First-principles data

With HISS, we obtain for an N vacancy with added 2 H near the interface of Si3N4 on the polar faces of GaN (1.4 Å into the amorphous Si3N4 from interface 2, the N face, (000-1), of GaN against Si3N4) (remark: one site in one model; not checked against measurements) a binding energy of 2 H relative to free atoms (positive = bound), in charge state +1 before and after of 6.27 eV, a binding energy relative to 2 free H atoms (positive if bound), Fermi level at mid-gap of GaN of 6.27 eV and an Eb relative to 2 isolated H atoms (Eb > 0 if bound), EF at the conduction band minimum of GaN of 4.39 eV.